DFT results

r²SCAN+rVV10 run on adsorption structure of NH2 on bare, non-hydroxylated m-HfO2(001), molecularly adsorbed at 0.95 per nm² (remark: the surface is metastable, as it has a lower form) finished: net Bader charge on the adsorbate = -0.33 e, vacuum level shift on adsorption = -0.42 eV, magnitude of the adsorbate's Hirshfeld spin moment = 0.39 μB
HSE06 ΔSCF on r²SCAN geometries run on amorphous In2O3, nearest metal to an H on metal at an O vacancy holding one H (charge +1) (remark: not checked against measurements; a learned potential made the glass; some sites include a lasting rearrangement of the glass) finished: scatter (1σ) of the core-level In 3d binding-energy shift (over 12 sites where that is In) = 0.24 eV
LAK on r²SCAN+rVV10 geometries run on 2H-WSe2 (P63/mmc) doped on the W site to Ta/(Ta + W) = 12.5% (2.0×10²¹ cm⁻³), bulk layered material, ordered neutral dopants, lattice constants fixed at pristine r2SCAN+rVV10 values, SOC neglected (remark: the same calculation in HSE06 missed its lab check) finished: optical effective mass (undoped host with as many holes in rigid bands) = 0.881 m_e, unscreened plasma energy (undoped host with as many holes in rigid bands) = 1.78 eV
harmonic transition-state theory on rev-vdW-DF2 run on COH* → OH* + C* on Co(0001) (remark: this method missed its lab check on barriers) finished: log10 of the forward rate constant in s⁻¹ (200 °C) = -3.4, log10 of the forward rate constant in s⁻¹ (300 °C) = -0.7, log10 of the forward rate constant in s⁻¹ (400 °C) = 1.3, log10 of the backward rate constant in s⁻¹ (300 °C, per site at unit coverages) = -0.1
ωB97M-V/C-PCM//B3LYP-D4 run on reaction Si(OH)F2-OH + HF + H3O⁺ (Si–O cleavage, aq), 3 additional explicit water molecules, 1 M preassociated etchant, associative pathway (remark: this method missed its lab check) finished: Gibbs energy of the reactant complex relative to the separated reactants (25 °C) = 40.8 kJ/mol, Gibbs energy of the first transition state relative to the separated reactants (Si-F forms, 25 °C) = 54.9 kJ/mol, Gibbs energy of the first intermediate relative to the separated reactants (adduct, 25 °C) = 29.3 kJ/mol, Gibbs energy of the second transition state relative to the separated reactants (H transfer, 25 °C) = 31.1 kJ/mol, Gibbs energy of the second intermediate relative to the separated reactants (adduct, 25 °C) = 12.8 kJ/mol, Gibbs energy of the third transition state relative to the separated reactants (Si-O breaks, 25 °C) = 24.2 kJ/mol
HSE06 run on corundum (aluminium oxide), C–vacancy defect pair (C_{O}–V_{O}), charge +1, spin 1/2, about C1 symmetry, nucleus: O with 4 Al at 1.86 to 1.98 Å, 2.79 Å from the atom with the most spin finished: isotropic ¹⁷O hyperfine coupling a = -23.1 MHz, axial ¹⁷O hyperfine coupling b (A∥ = a + 2b) = -5.13 MHz, quadrupole coupling eQVzz/h of ¹⁷O = 2.31 MHz, field-gradient asymmetry η = 0.54, net spin on the atom (in its Voronoi cell) = 0.035 electrons, net s spin on the atom (in its PAW sphere) = 0.003 electrons
r²SCAN ΔSCF on r²SCAN+rVV10 geometries run on bare (111)-oriented iridium surface, surface Ir atom (bonded to H and 9 Ir, and to C of the adsorbate; 0.1 Å above the adsorbate-free surface's top heavy atom) beside intact adsorbed (1,3-cyclohexadiene)(methylcyclopentadienyl)iridium, areal coverage of 0.98 per square nanometer (remark: its lab check passed, but had no case like this; partly dissociated, with a bond stretched by over 18%) finished: core-level Ir 4f7/2 binding energy (from the Fermi level, calibrated to one measured line) = 60.58 eV, core-level Ir 4f7/2 binding-energy shift (relative to the substrate's own line) = -0.22 eV, initial-state part of the Ir 4f7/2 shift (relative to the substrate's own line) = -0.29 eV, final-state (screening) part of the Ir 4f7/2 shift (relative to the substrate's own line) = 0.07 eV
PBE0-D3(BJ) on r²SCAN+rVV10 geometries run on organosilicate glass (SiCOH) with CH3/Si = 1 (Si22C22O33H66 model), one CO2 molecule, bottleneck geometry for a single cell: centre to nearest atom of the empty glass 1.48 Å, shortest guest–glass separation O···H 2.48 Å (remark: not checked against measurements; the glass is a bond-switching model) finished: barrier to permeation (highest point of the easiest path through the glass, relative to the free gas) = 0.16 eV, barrier to diffusion (highest point of the easiest path through the glass, relative to the lowest site) = 0.47 eV